Calculated properties

Au3Co2Ti3 (P-62m), cadmium substitutional on gold, 1 in every 9 substituted
functional: PBEsol
substitution energy: 0.6 eV

RuO2 (Pa-3), As substituting for O, 1 in 16
functional: PBEsol
substitution energy: 4.5 eV

Al16Ir7Ti6 (Fm-3m), manganese substitutional on iridium (site 1 of 2), 1 in every 7 substituted
functional: PBEsol
substitution energy: 2.4 eV

Ga2SnTi5 (Fmmm), indium substitutional on tin, 1 in every 4 substituted
functional: SevenNet-l3i5 (machine-learned potential)
substitution energy: 0.8 eV

Zr3TiN4 (I4/mmm), C substituting for N (next to 1 Ti and 5 Zr), 1 in 16
functional: LDA
remark: doubtful: it includes the strain energy of another functional's geometry
substitution energy: 2.5 eV

Bi4Sb2Se4Te5 (P1), silicon substitutional on antimony (next to 4 Se and 2 Te), 1 in every 4 substituted
functional: r2SCAN+D3(BJ)
substitution energy: 0.7 eV

C6Hf3NbTa2 (P3m1), zirconium substitutional on hafnium (site 2 of 3), 1 in every 9 substituted
functional: PET-OMAD-S (machine-learned potential)
substitution energy: 0.2 eV

AuBaMg (P-6m2), potassium substitutional on barium, 1 in every 8 substituted
functional: PET-MAD-S 1.6 (machine-learned potential)
substitution energy: 1.0 eV

Pa (I4/mmm), Sc substituting for Pa, 1 in 32
functional: PET-MAD-S 1.6 (machine-learned potential)
substitution energy: -0.3 eV

AlBaCuZn (R3m), silicon substitutional on aluminum, 1 in every 8 substituted
functional: r2SCAN+SOC
remark: doubtful: it includes the strain energy of another functional's geometry
substitution energy: 0.0 eV

HfNTa (P4/nmm), zirconium substitutional on tantalum, 1 in every 8 substituted
functional: PBEsol
substitution energy: 0.3 eV

Au3Ga4SbSr2 (C222), zinc substitutional on gallium (site 1 of 3), 1 in every 12 substituted
functional: r²SCAN
substitution energy: 0.2 eV

A15 AlMo3 (Pm-3n), magnesium substitutional on aluminum, 1 in every 8 substituted
functional: PBEsol
substitution energy: 1.9 eV

CHf3N4Zr2 (I4/mmm), tantalum substitutional on zirconium, 1 in every 10 substituted
functional: r²SCAN
substitution energy: 1.7 eV

V4Ni5 (I4/mmm), Co substituting for Ni (next to 8 Ni and 4 V), 1 in 15
functional: r²SCAN
substitution energy: 0.4 eV

GaIn8Sn6 (R-3), silicon substitutional on indium (13-fold site), 1 in every 16 substituted
functional: PET-OMAD-S (machine-learned potential)
substitution energy: 0.7 eV